Calculated properties

According to ωB97X-D3(BJ), the gas-phase addition of H2O to OsO4 to form OsO3(OH)2 has a Hirshfeld charge at the Os center of the product of 0.93 e.